With DFT (PBE), we obtain for a 2D sheet of Bi$_{2}$Sb$_{2}$Te$_{5}$Se an energy of mixing from BiSbTe3 and BiSbSe3 as such sheets of 5.256 meV/atom.
With PW91, we obtain for a sheet of Bi2Sb2TeSe5 (remark: doubtful: it includes the strain energy of another functional's geometry) an energy of mixing from BiSbTe3 and BiSbSe3 as such sheets of 27.42 meV/atom.